Computed values

Crystal, Space group, System, Theory, Remark, Result, experimental value
Rh3Li2, R-3m, -, r²SCAN, -, crystallographic density Dx 7.529 g/cm3; mean NN distance 2.624 Å; lattice parameter along the a axis 2.697 Å; cell length c 33.89 Å; average distance from the Li site to its 12 nearest neighbors 2.788 Å, -
MnCoF6, R-3, -, GGA-PBEsol, not the ground state, crystallographic density Dx 3.917 g/cm3; mean NN distance 1.845 Å; lattice parameter along the a axis 5.061 Å; cell length c 13.06 Å; average distance from the Co site to its 6 nearest neighbors 1.962 Å, -
Pd3Ni3Cd2, Pmmm, -, r²SCAN, -, crystallographic density Dx 10.40 g/cm3; mean NN distance 2.682 Å; lattice parameter along the a axis 3.909 Å; lattice constant b 3.920 Å; cell length c 7.502 Å; average distance from the Pd site to its 12 nearest neighbors 2.739 Å, -
SnTa2Te5Se, Cm, -, r2SCAN+rVV10, -, crystallographic density Dx 7.743 g/cm3; mean NN distance 2.792 Å; lattice parameter along the a axis 13.49 Å; lattice constant b 3.533 Å; cell length c 11.49 Å; lattice parameter β (conventional cell) 110.2 °, -
Sr2TeI2, R-3m, -, HSE06+D3, -, crystallographic density Dx 4.311 g/cm3; mean NN distance 3.292 Å; lattice parameter along the a axis 4.753 Å; cell length c 32.88 Å; average distance from the I site to its 3 nearest neighbors 3.277 Å, -
Y4Li2InGa, R-3m, -, r²SCAN, -, crystallographic density Dx 4.660 g/cm3; mean NN distance 3.112 Å; lattice parameter along the a axis 5.188 Å; cell length c 25.41 Å; average distance from the Li site to its 14 nearest neighbors 3.391 Å, -
B2 NiMn, -, -, GGA-PBEsol, -, crystallographic density Dx 7.982 g/cm3; mean NN distance 2.485 Å; lattice parameter along the a axis 2.870 Å; average distance from the Mn site to its 8 nearest neighbors 2.485 Å, "a = 2.97 Å (β, cubic, powder, precipitate isolated from aged Fe-Ni-Mn martensite, X-ray diffraction)"
Ge3SSe3Te2, Cm, -, rev-vdW-DF2, -, crystallographic density Dx 5.565 g/cm3; mean NN distance 2.559 Å; lattice parameter along the a axis 14.61 Å; lattice constant b 3.492 Å; cell length c 9.002 Å; lattice parameter β (conventional cell) 105.3 °, -
Mn2W7, P-3m1, -, r²SCAN, -, crystallographic density Dx 16.80 g/cm3; mean NN distance 2.680 Å; lattice parameter along the a axis 4.432 Å; cell length c 8.116 Å; average distance from the Mn site to its 14 nearest neighbors 2.890 Å, -
Mg2Hg5S5Se2, Cm, -, r²SCAN, -, crystallographic density Dx 6.252 g/cm3; mean NN distance 2.527 Å; lattice parameter along the a axis 13.86 Å; lattice constant b 4.203 Å; cell length c 12.54 Å; lattice parameter β (conventional cell) 95.31 °, -
ordered In2.5Ga0.5Te4, I-4, -, r²SCAN, -, crystallographic density Dx 5.936 g/cm3; mean NN distance 2.819 Å; lattice parameter along the a axis 10.16 Å; cell length c 9.023 Å; mean radius of the first coordination shell around the tellurium site 2.937 Å, -
Ca2C, Fm-3m, -, r²SCAN, -, crystallographic density Dx 2.499 g/cm3; mean NN distance 2.709 Å; lattice parameter along the a axis 6.257 Å; average distance from the Ca site to its 4 nearest neighbors 2.709 Å, -
BiSH, P3m1, -, r2SCAN+D3(BJ), -, crystallographic density Dx 7.409 g/cm3; mean NN distance 2.428 Å; lattice parameter along the a axis 3.852 Å; average distance from the H site to its 3 nearest neighbors 2.271 Å, -
Pb2ZnNSb, P2_1/m, -, GGA-PBEsol, -, crystallographic density Dx 8.516 g/cm3; mean NN distance 2.375 Å; lattice parameter along the a axis 6.453 Å; lattice constant b 3.640 Å; cell length c 10.54 Å; lattice parameter β (conventional cell) 104.2 °, -
SrAg2Se2, C2/c, -, HSE, -, crystallographic density Dx 5.815 g/cm3; mean NN distance 2.717 Å; lattice parameter along the a axis 4.913 Å; lattice constant b 16.48 Å; cell length c 6.513 Å; lattice parameter β (conventional cell) 92.62 °, -
WMn2GaB4, Pmmm, -, GGA-PBEsol, -, crystallographic density Dx 9.323 g/cm3; mean NN distance 1.958 Å; lattice parameter along the a axis 2.986 Å; lattice constant b 3.033 Å; cell length c 7.996 Å; average distance from the Ga site to its 2 nearest neighbors 2.146 Å, -
In2Ga2Te3S, Cm, -, r²SCAN, "doubtful: the cells may differ in a second way, such as a distortion that only some of them made, so their differences needn't come from the stated change", crystallographic density Dx 5.543 g/cm3; mean NN distance 2.647 Å, -
Ti2W2C3, R-3m, -, r²SCAN, -, crystallographic density Dx 10.33 g/cm3; mean NN distance 2.119 Å; lattice parameter along the a axis 3.068 Å; cell length c 29.54 Å; average distance from the W site to its 6 nearest neighbors 2.189 Å, -
Sr2YO3F, P4/nmm, -, HSE, -, crystallographic density Dx 4.594 g/cm3; mean NN distance 2.256 Å; lattice parameter along the a axis 4.298 Å; cell length c 12.96 Å; average distance from the Y site to its 5 nearest neighbors 2.171 Å, -
Cu2Ga2S5, P63/mmc, -, r2SCAN+rVV10, -, crystallographic density Dx 4.268 g/cm3; mean NN distance 2.304 Å; lattice parameter along the a axis 3.602 Å; cell length c 29.57 Å; average distance from the Cu site to its 7 nearest neighbors 2.495 Å, -
SiTe2 (silicon ditelluride), I4/mcm, -, HSE06+D3, -, crystallographic density Dx 4.006 g/cm3; mean NN distance 2.510 Å; lattice parameter along the a axis 8.509 Å; cell length c 6.488 Å; average distance from the Te site to its 2 nearest neighbors 2.510 Å, SiTe2 (phase not stated): density = 4.39 g/cm³
Zr3V2Se10, C2/m, -, r2SCAN+D3(BJ), -, crystallographic density Dx 5.493 g/cm3; mean NN distance 2.569 Å; lattice parameter along the a axis 13.66 Å; lattice constant b 3.701 Å; cell length c 13.94 Å; lattice parameter β (conventional cell) 91.22 °, -
In2AlGa5P6Bi2, Pm, -, r²SCAN, -, crystallographic density Dx 5.155 g/cm3; mean NN distance 2.436 Å; lattice parameter along the a axis 7.076 Å; lattice constant b 4.090 Å; cell length c 13.66 Å; lattice parameter β (conventional cell) 99.99 °, -
filled skutterudite CaFe4Sb12, -, magnetic moments reversed on every other (110) plane, GGA-PBEsol, -, crystallographic density Dx 7.694 g/cm3; mean NN distance 2.567 Å, -
Ga2SbNAs2, P3m1, -, r²SCAN, -, crystallographic density Dx 5.864 g/cm3; mean NN distance 2.224 Å; lattice parameter along the a axis 3.381 Å; cell length c 24.32 Å, -
In3TlAl2Sb6, Pmm2, -, r²SCAN, -, crystallographic density Dx 5.509 g/cm3; mean NN distance 2.750 Å; lattice parameter along the a axis 4.557 Å; lattice constant b 13.70 Å; cell length c 6.440 Å; average distance from the Tl site to its 4 nearest neighbors 2.875 Å, -
InAl2GaAs2Bi2, Cm, -, r²SCAN, -, crystallographic density Dx 5.863 g/cm3; mean NN distance 2.567 Å; lattice parameter along the a axis 15.89 Å; lattice constant b 4.322 Å; cell length c 7.467 Å; lattice parameter β (conventional cell) 117.1 °, -
Hf4CAs, I4_1md, -, r²SCAN, -, crystallographic density Dx 11.29 g/cm3; mean NN distance 2.299 Å; lattice parameter along the a axis 8.036 Å; cell length c 7.297 Å; average distance from the As site to its 6 nearest neighbors 2.597 Å, -
C16H24I4CuN2, C2, -, HSE06+D3, -, crystallographic density Dx 2.303 g/cm3; mean NN distance 1.250 Å; lattice parameter along the a axis 10.81 Å; lattice constant b 7.655 Å; cell length c 14.27 Å; lattice parameter β (conventional cell) 94.73 °, -
TaCo2, Fd-3m, -, GGA-PBEsol, -, crystallographic density Dx 13.54 g/cm3; mean NN distance 2.484 Å; lattice parameter along the a axis 6.643 Å; average distance from the Ta site to its 16 nearest neighbors 2.785 Å, "a = 6.761 Å (C15, 298 K); TaCo2 (α, MgZn2 type, P63/mmc): density = 12.73 g/cm³ (X-ray density, X-ray diffraction)"
RuAg7, I4/mmm, -, GGA-PBEsol, -, crystallographic density Dx 10.94 g/cm3; mean NN distance 2.839 Å; lattice parameter along the a axis 5.679 Å; cell length c 8.057 Å; average distance from the Ru site to its 12 nearest neighbors 2.842 Å, -
Al2ZnN, Cmcm, -, r²SCAN, -, crystallographic density Dx 4.659 g/cm3; mean NN distance 2.133 Å; lattice parameter along the a axis 2.927 Å; lattice constant b 15.26 Å; cell length c 4.256 Å; mean radius of the first coordination shell around the aluminum site 2.132 Å, -